Computed values

According to DD-RSH-CAM, the titanium interstitial in Al7BN8 [Cm, monoclinic] (an ordered alloy) (remark: the guest may have taken a host atom's site) has a shortest Ti–N separation, defect charge +2 of 1.94 angstrom and a shortest Ti–N separation, defect charge +1 of 2.06 angstrom.
According to DFT-r2SCAN, an In atom (with a share of the trapped electrons; neighbours O at 2.15, 2.22 and 2.33 Å; nearest metal Zn at 3.01 Å; 2.03 Å from the defect) at an O vacancy with one H 4.0 Å away (charge -1; as H on metal; the missing O was bonded to 2 In and 1 Ga; the metals nearest to the vacant site are Zn at 1.7 Å, In at 2.0 Å, In at 2.5 Å, Zn at 3.0 Å and Ga at 3.5 Å) in a-InGaZnO4 model prepared by cooling at 270 K/ps (remark: a learned potential made the glass; it may ionize in a larger cell; metals trap two of the electrons, and in HSE06 such forms are almost never as stable as charge +1) has a change in atomic-sphere s occupancy Δns (same atom, with the defect minus without) of 0.20.
According to transition-state theory on rev-vdW-DF2 with r²SCAN+rVV10's prefactor, the Ag adatom on single-layer 1T-HfS2 (remark: the same calculation in r2SCAN+rVV10 missed its lab check on barriers) has a Γ_hop per path in the easiest direction at 25 °C of 3.4e+09 s⁻¹, a Γ_hop per path in the easiest direction at 100 °C of 1.1e+10 s⁻¹ and a Γ_hop per path in the easiest direction at 250 °C of 4.5e+10 s⁻¹.
At the r²SCAN+rVV10 level, the band of the umbrella of CH3 bonded to In (2 modes per cell) at the reacting site after the step O-SiMe3* + InMe3 → O-InMe2* + SiMe4 (earlier: SiMe3(NMe2) binds at O-H and loses NMe2 as HNMe2) on α-cristobalite SiO2(101) surface with 4.9 single silanol groups per nm² (1.6 nm² cell) (remark: not checked against measurements; the product may have lower forms) shows an infrared intensity per cell for polarization perpendicular to the surface of 1.1 km/mol.
At the DFT-HSE06 level, a lanthanum dopant on a zirconium site next to an yttrium dopant on a zirconium site in zircon-type ZrSiO4 (in its lowest form at each charge) (remark: the supercell may bias an open shell's anisotropy; it may have changed its form; not checked against measurements) shows a formation energy at +2% (001) biaxial strain relative to the unstrained crystal, q = 0 of -775 meV.
At the HSE06 on r²SCAN+rVV10 geometries level, vacancy-compensated Al-doped HfO2 in the antipolar Pbca structure, 12.5% Al on cation sites, 3.12% V_O on O sites (clamped to the polar phase's (001) plane at -2% biaxial strain, in its own lowest orientation, one quasi-random Hf28Al4O62 cell) (remark: not checked against measurements; a more distorted form of the stress-free polar phase is lower) shows a HOMO energy relative to the polar Pca2_1 film, anion-aligned of 0.03 eV and an E_CBM − E_CBM(polar Pca21 film), aligned at the anions of 0.07 eV.
At the r²SCAN+rVV10 level, the reaction Sn* + 4 F* + Hdmae(g) → Sn vacancy + SnF3(dmae)(g) + HF(g) (dmae = 2-dimethylaminoethoxide) at a top Sn atom (originally bonded to 6 F) on SnF4(001) (1.65 nm² cell) (remark: this method missed its lab check on which materials etch) shows a ΔE_rxn per atom removed (overall reaction) of 3.67 eV.
According to HSE06 at r²SCAN's lattice, a carbon dopant on an oxygen site next to a carbon dopant on an oxygen site in polar orthorhombic hafnia [Pca21, orthorhombic] (charge +2, at a 4-fold site of O, C1 symmetry, local vibrational mode: the only one, mainly a stretch of C-C) (remark: its lab check passed, but had no case like this) has a harmonic wavenumber of 1914 cm⁻¹.
At the DFT-HSE06 level, Zr on Al's site next to a vacancy of N in wurtzite AlN [P63mc] (charge 0, spin 1, about Cs symmetry, nucleus: Zr with 4 N at 2.10 to 2.86 Å, part of the defect and with the most spin) (remark: hardly checked against measurements for such a metal; much of the isotropic part may be the PAW potential's error; the isotropic part is numerically unsure by about 3 MHz; the orbital term is left out, and may be large; the isotropic part lacks core polarization) shows an a_iso(⁹¹Zr) of 7.32 MHz.
At the r²SCAN+rVV10 level, the reaction Cl* + H* → HCl (ligand's removal by adsorbed hydrogen; following HCl → Cl* + H*) on Cu(111) surface, no adsorbates or surface termination groups (0.88 nm² cell) shows a ΔE_ZPE of activation of -0.11 eV and a zero-point vibrational energy (ZPVE) correction to the reaction energy for forming the separated products of -0.01 eV.
At the r²SCAN+rVV10 level, a single silver adatom on a bare InP(110) surface (remark: this method missed its lab check on metal adatoms) shows a ΔE_ads from the free atom (negative = exothermic) of -1.956 eV.
According to DFT-r2SCAN, a substrate-free layer, 0.78 nm thick, parallel to the (110) plane of tantalum nitride [Fm-3m, cubic] (5 atomic layers) (remark: not checked against measurements; magnetic here, unlike the bulk, perhaps spuriously) has an energy ΔE above the bulk crystalline phase (T = 0 K) of 0.326 eV/atom and an excess energy normalized by the nominal surface area at 0 K of 1.91 J/m^2.
According to DFT-r2SCAN, a Ga atom (bonded to 5 O; 3.53 Å from the defect) at an O vacancy holding two H (charge 0; as two H on metals; the missing O was bonded to 2 In and 2 Ga; nearest metals Ga at 1.6 Å, Ga at 1.9 Å, In at 2.9 Å, In at 3.4 Å and In at 3.5 Å) in amorphous oxide with a metal composition of In:Ga:Zn = 3:2:1 (remark: not checked against measurements; a learned potential made the glass; includes a lasting rearrangement of the glass; with the core hole its sign may differ) has an initial-state contribution to the Ga 1s binding energy shift from the average over Ga atoms in the defect-free film of 0.48 eV and a ΔEB(Ga 1s, initial state) with respect to the same site in the defect-free cell of 0.38 eV.
According to r²SCAN on HSE06 geometries, a silicon dopant on an aluminum site next to a silicon dopant on an aluminum site in theta-aluminum oxide [C2/m, monoclinic] (charge -1, spin 1/2, on the Al site with 4 O at a mean 1.77 Å and the Al site with 6 O at a mean 1.93 Å, about Cs symmetry, nucleus: O with 3 Al at 1.77 to 1.82 Å, 3.25 Å from the atom with the most spin) (remark: this charge is never the stable one; in a test radical the isotropic part was over 25% off the all-electron value) has an isotropic ¹⁷O hyperfine constant A_iso of -71.7 MHz and an anisotropic ¹⁷O hyperfine coupling constant b (A∥ = a + 2b) of -8.05 MHz.
At the DFT-HSE06 level, Fe on Ga's site next to a vacancy of N in wurtzite GaN [P63mc] (net spin 5 μB at charge +1 and 4 μB at charge 0) (remark: such values missed their lab check) shows a reorganization energy in charge state +1, from the optimized geometry of charge state 0 of 0.53 eV, an electron–phonon coupling strength (Huang–Rhys factor) in charge state +1, from the geometry of charge state 0 of 12, an effective mode energy in charge state +1, one-dimensional +1/0 configuration coordinate of 36 meV, a reorganization energy in charge state 0, from the optimized geometry of charge state +1 of 0.52 eV, an electron–phonon coupling strength (Huang–Rhys factor) in charge state 0, from the geometry of charge state +1 of 12 and an effective mode energy in charge state 0, one-dimensional +1/0 configuration coordinate of 34 meV.
At the binary-encounter-Bethe (BEB) theory on G0W0 levels//ωB97X-D3(BJ) level, gaseous Se(NH2)(OiPr) (name: amido(isopropoxo)selenium) (remark: this method missed its lab check) shows a peak total electron-impact ionisation cross-section of 17.6 Å².
At the DFT-r2SCAN level, polar orthorhombic (Pca21) Hf0.5Zr0.5O2 with Sr on 6.25% of the cation sites and W on 6.25% of the cation sites (stress-free, one quasi-random Hf14Zr14Sr2W2O64 cell, uniform polarization reversal with oxygen crossing the cation planes, through Pbcm) (remark: not checked against measurements) shows a ferroelectric switching energy barrier of 138.4 meV per formula unit, an E_reversed − E_initial (dopants fixed in place) of 2.3 meV per formula unit and a spontaneous polarization Ps (half the switched charge along c) of 70.2 μC cm⁻².
According to LAK on r²SCAN+rVV10 geometries, 2H-stacked MoTe2 (P63/mmc) in which carbon substitutes for 2.08% of the tellurium atoms (impurity density 5.4×10²⁰ cm⁻³) (bulk layered crystal, periodic array of neutral dopants, at the undoped r2SCAN+rVV10 lattice, no spin-orbit coupling) (remark: not checked against measurements; other states lie between the host-like edges) has a computed doped-minus-undoped band gap difference using the host-like band edges of 0.091 eV.
At the DFT-r2SCAN level, an O atom (bonded to 2 Ga and 2 Zn; 2.60 Å from the defect) at an O vacancy with one H 3.8 Å away (charge -1; as H on metal; the missing O was bonded to 1 In, 1 Ga and 2 Zn; the metals nearest to the vacant site are Zn at 1.6 Å, In at 1.6 Å, Zn at 2.1 Å, Zn at 2.4 Å and Ga at 2.9 Å) in amorphous oxide with a metal composition of In:Ga:Zn = 1:1:4 (remark: not checked against measurements; a learned potential made the glass; it may ionize in a larger cell; metals trap two of the electrons, and in HSE06 such forms are almost never as stable as charge +1; without the cell's charged background, about 0.2 eV higher per unit of positive charge; with the core hole its sign may differ) shows an initial-state contribution to the O 1s binding energy shift from the average over O atoms in the defect-free film of 1.18 eV and a ΔEB(O 1s, initial state) with respect to the same site in the defect-free cell of -0.13 eV.
According to DFT-r2SCAN, a Zn atom (bonded to 4 O; 3.96 Å from the defect) at interstitial H (charge +1; as a hydroxyl; nearest metals In at 2.7 Å, In at 2.8 Å, Zn at 2.8 Å, Zn at 2.8 Å and Ga at 3.1 Å) in amorphous oxide with a metal composition of In:Ga:Zn = 2:1:3 (remark: not checked against measurements; a learned potential made the glass; includes a lasting rearrangement of the glass; without the cell's charged background, about 0.2 eV higher per unit of positive charge; with the core hole its sign may differ) has an initial-state contribution to the Zn 1s binding energy shift from the average over Zn atoms in the defect-free film of -0.58 eV and a ΔEB(Zn 1s, initial state) with respect to the same site in the defect-free cell of -0.03 eV.
At the PBEsol on r²SCAN geometries level, an extra Au atom in amorphous NbN (relaxed from the largest voids, mean over sites) (remark: the same calculation in r2SCAN missed its lab check; a learned potential made the glass; the glass settled further at some sites; single hops understate the barrier to diffusion) shows a min Em (single hop) of 2.27 eV and a solution energy at the easiest hop's saddle against bulk Au of 3.52 eV.
According to DFT-r2SCAN, gallium impurity on silicon site at an intrinsic (vacancy-type) Frank partial dislocation in silicon [Fd-3m, cubic] (Burgers vector 1/3⟨111⟩, line along ⟨110⟩, fault plane (111), core structure: 5/7 ring, with every atom fourfold, one defect per 15.4 Å of line) has a shortest interatomic distance from Ga in the bulk crystal (charge state -1) of 2.38 angstrom and a Löwdin charge of Ga in the bulk, charge state -1 of -0.26 e.
According to DFT-r2SCAN, a Ga atom (bonded to 4 O; 2.37 Å from the defect) at interstitial H (charge -1; as a hydroxyl; nearest metals Ga at 2.3 Å, Ga at 2.4 Å, In at 2.8 Å, In at 2.8 Å and Zn at 2.9 Å) in amorphous oxide with a metal composition of In:Ga:Zn = 1:1:2 (remark: not checked against measurements; a learned potential made the glass; it may ionize in a larger cell; metals trap two of the electrons, and in HSE06 such forms are almost never as stable as charge +1; includes a lasting rearrangement of the glass; without the cell's charged background, about 0.2 eV higher per unit of positive charge; with the core hole its sign may differ) has an initial-state contribution to the Ga 1s binding energy shift from the average over Ga atoms in the defect-free film of -0.17 eV and a ΔEB(Ga 1s, initial state) with respect to the same site in the defect-free cell of -0.06 eV.
According to B3LYP-D4/C-PCM, TS3 for Mo–O cleavage by H3PO4 in the MoO3 cluster model MoO2(OH)-OMoO2OH in aqueous solution (no further explicit waters, etchant at 1 mol/L, a path on which the metal first binds the new group; at this point: Mo-O breaks) has a distance between the central Mo and the leaving O of 3.141 angstrom and an imaginary-mode frequency νi (magnitude) of 48 cm⁻¹.